DFT results

| compound | space group | system | method | remark | computed band gap [eV] | measured |
|---|---|---|---|---|---|---|
| GaPd$_{6}$Zr | #38 | (001) in-plane biaxial strain of +1.5% | HSE06 | - | 0.00 | - |
| Co$_{7}$Rh | #187 | (11$\bar{2}$0) in-plane biaxial strain of -1.2% | PBEsol+DMFT | - | 0.00 | - |
| SnMn$_{3}$ | #194 | - | PBEsol+DMFT | - | 0.00 | - |
| GaNi$_{5}$Se$_{2}$ | #139 | (001) in-plane biaxial strain of -2% | rVV10 | - | 0.00 | - |
| tetragonal SrAg2GeSi | I4mm, #107 | - | vdW-DF2 | - | 0.00 | - |
| CuGaTi2S6 | R3 | - | HSE06 | - | 0.86 | - |
| CdI2-type HfSe$_{2}$ | - | - | LDA | - | 0.36 | band gap 1.13 eV |
| 15R-SiC | - | - | HSE06 | - | 2.88 | band gap 3.0 eV (15R, indirect) |
| ZnMgTe$_{2}$ | #31 | uniaxial strain ∥ [100]: +2% | HSE06 | - | 2.52 | - |
| Pb$_{3}$Sn$_{3}$C$_{4}$Ge$_{2}$ | #25 | - | TASK | - | 0.00 | - |
| TiAg$_{4}$Te$_{4}$ | #121 | - | HSE06 | - | 1.58 | - |
| Zr6SiP2 | P-62m | - | HSE06 | - | 0.00 | - |
| Ti2MoWPt2Al10 | Fmm2, orthorhombic | at 5 GPa | PBEsol+DMFT | - | 0.00 | - |
| α-CsReO4 | I41/amd | at 4 GPa | PBEsol | - | 4.33 | - |
| NiPt$_{2}$CoFe$_{2}$ | #99 | - | PBEsol | - | 0.00 | - |
| AuCl3 | P21/c | -1% biaxial strain in the (001) plane | r2SCAN+D3(BJ) | - | 1.36 | - |
| Co$_{2}$SrO$_{3}$ | #65 | under +1.12% shear between [001] and [010] | HSE06 | doubtful | 1.93 | - |
| PtGe$_{2}$SSe$_{2}$ | #156 | - | PBEsol | - | 0.00 | - |
| CaGeTe$_{2}$ | #123 | - | WC | - | 0.75 | - |
| Sr2AlGaSn2H2 | P3m1 | - | HSE06 | - | 0.92 | - |
| Fe6GaTl | P4/mmm | +0.75% biaxial strain in the (001) plane | PBEsol+DMFT | - | 0.00 | - |
| HfGeO$_{4}$ | #65 | (100) in-plane biaxial strain of -2.4% | HSE06 | - | 3.52 | - |
| Ca3Mg2Cu2As4 | P-3m1 | - | HSE06 | - | 0.96 | - |
| NbOCl$_{2}$ | #12 | - | r²SCAN | - | 0.94 | - |